First-principles data

| Crystal | Symmetry | Method | Result |
|---|---|---|---|
| CaGaZn | Pnma, No. 62 | DFT-r2SCAN | interband ε2 (3 eV) 10; interband ε2 (5 eV) 5.1 |
| Ca5Sn2Te2 | Cmce | r2SCAN+rVV10 | elastic constant (C44) 30.2 GPa; elastic constant (C55) 28.9 GPa; elastic constant (C66) 21.1 GPa |
| La6FeAs2 | P-62m | r2SCAN+rVV10 | plasma frequency 1.78 eV; rms Fermi velocity 1.88 ×10⁵ m/s; resistivity times mean free path 31.4 ×10⁻¹⁶ Ω m²; lowest plasma frequency 1.66 eV; highest plasma frequency 2.01 eV; resistivity times mean free path along best axis 24.8 ×10⁻¹⁶ Ω m² |
| CaSiB | P-6m2 | DFT-r2SCAN | reflectance (450 nm) 28 %; reflectance (550 nm) 24 %; reflectance (633 nm) 25 %; reflectance (650 nm) 25 % |